Formula & Space group & Functional & Result \\
\hline
YGe & Cmcm, orthorhombic & DFT-r2SCAN & average Bader charge of Y 1.51 e; average Bader charge of Ge -1.51 e \\
BaCu(SeO3)2 & Pmn21 & r2SCAN+U & average Bader charge of Ba 1.70 e; average Bader charge of Cu 1.27 e; average Bader charge of Se 2.01 e; average Bader charge of O -1.16 e \\
CaScAu4Al2 & R-3m & DFT-r2SCAN & average Bader charge of Ca 1.43 e; average Bader charge of Sc 1.66 e; average Bader charge of Au -1.54 e; average Bader charge of Al 1.54 e \\
Zr3PtAl3Si2 & P-62m & DFT-r2SCAN & average Bader charge of Zr 1.40 e; average Bader charge of Pt -3.84 e; average Bader charge of Al 1.56 e; average Bader charge of Si -2.51 e \\
Cs$_2$Mg(SO$_4$)$_2$·6H$_2$O & P2$_1$/c, monoclinic & DFT-r2SCAN & average Bader charge of Cs 0.91 e; average Bader charge of Mg 1.78 e; average Bader charge of H 0.64 e; average Bader charge of S 4.06 e; average Bader charge of O -1.39 e \\
TlMn$_2$InCl$_6$ & C2/c, monoclinic & r2SCAN+U+rVV10 & average Bader charge of Tl 0.76 e; average Bader charge of Mn 1.42 e; average Bader charge of In 0.80 e; average Bader charge of Cl -0.74 e \\
Ti6TaIn5 & Cmmm & DFT-r2SCAN & average Bader charge of Ti 0.91 e; average Bader charge of Ta -0.80 e; average Bader charge of In -0.93 e \\
Ca$_3$Pd$_3$Cu$_2$ & Cmcm, orthorhombic & DFT-r2SCAN & average Bader charge of Ca 1.37 e; average Bader charge of Pd -1.13 e; average Bader charge of Cu -0.36 e \\
Co$_2$Fe$_3$Nb(PO$_4$)$_6$ & R3, rhombohedral & r2SCAN+U & average Bader charge of Co 1.52 e; average Bader charge of Fe 2.07 e; average Bader charge of Nb 2.98 e; average Bader charge of P 3.90 e; average Bader charge of O -1.48 e \\
C12H28O4P2PtS4 & P-1 & r2SCAN+rVV10 & average Bader charge of Pt 0.26 e; average Bader charge of H 0.03 e; average Bader charge of C 0.13 e; average Bader charge of P 2.65 e; average Bader charge of O -1.35 e; average Bader charge of S -0.64 e \\
RbNb$_3$VCl$_{11}$ & Pnma, orthorhombic & r2SCAN+U & average Bader charge of Rb 0.90 e; average Bader charge of Nb 1.62 e; average Bader charge of V 1.44 e; average Bader charge of Cl -0.65 e \\
Ti$_3$MoIn$_2$ & Cmmm, orthorhombic & DFT-r2SCAN & average Bader charge of Ti 1.04 e; average Bader charge of Mo -1.29 e; average Bader charge of In -0.91 e \\